DFT results

formula & symmetry & method & remark & mixing energy relative to CsSc$_2$F$_7$ and CsLu$_2$F$_7$ in the Cmmm structure [meV/atom] \\
\hline
orthorhombic CsLuScF$_7$ & Amm2, #38 & DFT-LDA & doubtful: it includes the strain energy of another functional's geometry & 7.911 \\